1. ZnGeN2 (zinc germanium dinitride) (space group P2_1/c): PET-OMat-S (machine-learned potential) energy relative to the Ima2 structure -353.2 meV/atom
2. SiO2 (space group P6222): GGA-PBE (remark: doubtful: it includes the strain energy of another functional's geometry) energy relative to the Ima2 structure 5.49 meV/atom